{"formula": "(100) orthorhombic InAlN₂ surface", "sg": "No. 33", "case": "11.5 Å film", "xc": "PBE+D3(BJ)", "remark": "doubtful: it includes the strain energy of another functional's geometry", "surface energy γ [J/m^2]": 2.0}